DFT results

compound; space group; system; theory; remark; result
Sb2Te3; R-3m; tetradymite structure, in tension along [10-10], other stresses relaxed; r2SCAN+rVV10; past the first instability in r2SCAN+rVV10; "true stress at 7.5% tensile strain 3.71 GPa; true stress at 10% tensile strain 4.43 GPa; true stress at 11.2% tensile strain 4.50 GPa; true stress at 12.5% tensile strain 4.60 GPa; true stress at 15% tensile strain 5.03 GPa; true stress at 17.5% tensile strain 5.53 GPa"
monoclinic hafnium oxide; #14; Sn–Ta defect pair (SnHf–TaHf), charge 0, spin 1/2, about C1 symmetry, nucleus: O with 1 Ta at 2.10 Å, 2 Hf at 2.14 to 2.23 Å and 1 Sn at 2.41 Å, 2.41 Å from the atom with the most spin; DD-PBE0 on HSE06 geometries; this charge is never the stable one; "¹⁷O A_iso -46.2 MHz; uniaxial hyperfine constant b of the oxygen-17 nucleus (A∥ = a + 2b) -4.19 MHz; net unpaired spin inside the atomic Voronoi polyhedron 0.051 electrons"
conversion of adsorbed CH3CH(CH3)OH to adsorbed CH3CH(CH3)O plus adsorbed hydrogen on Rh(111) covered beforehand by 1.3 hfac per nm²; -; 1.57 nm² cell, hfac: hexafluoroacetylacetonate; harmonic transition-state theory on optB88-vdW//rev-vdW-DF2; "the same calculation in rev-vdW-DF2 missed its lab check on clean surfaces' barriers; the barrier may be too high, as the path starts above the reactants' lowest state; may be too fast, as any rise to the separated fragments isn't counted"; "log10(k_f/s⁻¹) at 200 °C 3.2; log10(k_f/s⁻¹) at 300 °C 5.0; log10(k_f/s⁻¹) at 400 °C 6.3"
Ir in place of one W atom 4.6 Å below the W(100) surface; -; -; rev-vdW-DF2; this method missed its lab check on pure metals; substitutional energy of Ir at the W site (μ_Ir and μ_W from the pure solids) 0.47 eV